DFT results

step in which adsorbed HCOOH and adsorbed Br react to give adsorbed HCOO and adsorbed HBr on Mo(110) | harmonic transition-state theory on r2SCAN+rVV10//rev-vdW-DF2 (remark: the same calculation in rev-vdW-DF2 missed its lab check on barriers) | log10 of the forward rate constant in s⁻¹ (200 °C, per site at unit coverages) -2.4 | log10 of the forward rate constant in s⁻¹ (300 °C, per site at unit coverages) 0.3 | log10 of the forward rate constant in s⁻¹ (400 °C, per site at unit coverages) 2.2 | log10 of the backward rate constant in s⁻¹ (300 °C, per site at unit coverages) 12.1
CH3OH(a) → CH3(a) + OH(a) on the iridium (111) surface | harmonic transition-state theory on r2SCAN+rVV10//rev-vdW-DF2 (remark: the same calculation in rev-vdW-DF2 missed its lab check on barriers) | log10 of the forward rate constant in s⁻¹ (200 °C) -10.3 | log10 of the forward rate constant in s⁻¹ (300 °C) -6.2 | log10 of the forward rate constant in s⁻¹ (400 °C) -3.2 | log10 of the backward rate constant in s⁻¹ (300 °C, per site at unit coverages) -7.9 | log10 of the reaction probability per collision from the gas (300 °C) -15.1
the reaction CCHCHCHCHC* → 2 CHCHC* on Ru(10-15) | harmonic transition-state theory on rev-vdW-DF2 (remark: this method missed its lab check on barriers) | log10 of the forward rate constant in s⁻¹ (200 °C) 5.8 | log10 of the forward rate constant in s⁻¹ (300 °C) 7.1 | log10 of the forward rate constant in s⁻¹ (400 °C) 8.0 | log10 of the backward rate constant in s⁻¹ (300 °C, per site at unit coverages) 5.2
the reaction Al(CH3CH(CH3)O)(CH3)* → Al(CH3CH(CH3)O)* + CH3* on Al-terminated γ-TiAl(110) | harmonic transition-state theory on rev-vdW-DF2 (remark: this method missed its lab check on barriers) | log10 of the forward rate constant in s⁻¹ (200 °C) 2.9 | log10 of the forward rate constant in s⁻¹ (300 °C) 4.6 | log10 of the forward rate constant in s⁻¹ (400 °C) 5.8 | log10 of the backward rate constant in s⁻¹ (300 °C, per site at unit coverages) 11.2
Ti(CH3)Cl3* + SiI3* -> Ti(CH3)Cl2* + SiClI3* on Si-terminated C54-TiSi2 (111) | harmonic transition-state theory on optB88-vdW//rev-vdW-DF2 (remark: the same calculation in rev-vdW-DF2 missed its lab check on barriers; close to its periodic image, so may depend on the cell's size; further bonds break past the saddle) | log10 of the forward rate constant in s⁻¹ (200 °C, per site at unit coverages) -0.5 | log10 of the forward rate constant in s⁻¹ (300 °C, per site at unit coverages) 1.9 | log10 of the forward rate constant in s⁻¹ (400 °C, per site at unit coverages) 3.6
CH3CNHCH3_ad → CH3CNHCH2_ad + H_ad on δ-Ni2Si (100) (Ni-terminated, axes b < a < c) | harmonic transition-state theory on RPBE//rev-vdW-DF2 | log10 of the forward rate constant in s⁻¹ (200 °C) 4.8 | log10 of the forward rate constant in s⁻¹ (300 °C) 6.1 | log10 of the forward rate constant in s⁻¹ (400 °C) 7.1 | log10 of the backward rate constant in s⁻¹ (300 °C, per site at unit coverages) 8.2
reaction Rh(C2H4)2(Cp)* → Rh(cyclo[CCHCHCHCH])(C2H4)2* + H* on Rh(111) precovered with 5.7 NH per nm², simulation cell of 1.57 nm² in the surface plane | harmonic transition-state theory on optB88-vdW//rev-vdW-DF2 (remark: the same calculation in rev-vdW-DF2 missed its lab check on clean surfaces' barriers; may be too fast, as any rise to the separated fragments isn't counted) | log10 of the forward rate constant in s⁻¹ (200 °C) 4.1 | log10 of the forward rate constant in s⁻¹ (300 °C) 5.7 | log10 of the forward rate constant in s⁻¹ (400 °C) 6.8
the reaction SiH3OH* → SiH2OH* + H* on W(110) | harmonic transition-state theory on rev-vdW-DF2 (remark: this method missed its lab check on barriers; it probably has a faster way to split) | log10 of the forward rate constant in s⁻¹ (200 °C) 12.9 | log10 of the forward rate constant in s⁻¹ (300 °C) 13.0 | log10 of the forward rate constant in s⁻¹ (400 °C) 13.0 | log10 of the backward rate constant in s⁻¹ (300 °C, per site at unit coverages) 9.6 | log10 of the reaction probability per collision from the gas (300 °C) 0.0
reaction CuO(dmap)* → Cu(dmap)* + O* on Cu(111), dmap: 1-dimethylamino-2-propoxide | harmonic transition-state theory on rev-vdW-DF2 (remark: this method missed its lab check on barriers; the saddle has no imaginary mode on a rigid slab) | log10 of the forward rate constant in s⁻¹ (200 °C) 9.6 | log10 of the forward rate constant in s⁻¹ (300 °C) 10.1 | log10 of the forward rate constant in s⁻¹ (400 °C) 10.5 | log10 of the backward rate constant in s⁻¹ (300 °C, per site at unit coverages) 11.7
reaction Ta(N(CH3)2)(NH)* → Ta(HN(CH3)2)N* on N-terminated ε-TaN(10-11) | harmonic transition-state theory on r2SCAN+rVV10//rev-vdW-DF2 (remark: the same calculation in rev-vdW-DF2 missed its lab check on barriers) | log10 of the forward rate constant in s⁻¹ (200 °C) -3.9 | log10 of the forward rate constant in s⁻¹ (300 °C) -0.8 | log10 of the forward rate constant in s⁻¹ (400 °C) 1.5 | log10 of the backward rate constant in s⁻¹ (300 °C) 3.1
reaction Ti(NH3)(Cp)* → Ti(NH2)(Cp)* + H* on N/Ti-terminated TiN(100) | harmonic transition-state theory on optB88-vdW//rev-vdW-DF2 (remark: the same calculation in rev-vdW-DF2 missed its lab check on barriers) | log10 of the forward rate constant in s⁻¹ (200 °C) 9.2 | log10 of the forward rate constant in s⁻¹ (300 °C) 9.7 | log10 of the forward rate constant in s⁻¹ (400 °C) 10.1 | log10 of the backward rate constant in s⁻¹ (300 °C, per site at unit coverages) 1.7
the reaction iPr-amd* → CH3CH(CH3)NC(CH3)NC(CH3)CH3* + H* on Co/Si-terminated CoSi(100), iPr-amd: N,N'-diisopropylacetamidinate | harmonic transition-state theory on RPBE//rev-vdW-DF2 | log10 of the forward rate constant in s⁻¹ (200 °C) 2.2 | log10 of the forward rate constant in s⁻¹ (300 °C) 4.0 | log10 of the forward rate constant in s⁻¹ (400 °C) 5.2 | log10 of the backward rate constant in s⁻¹ (300 °C, per site at unit coverages) 8.9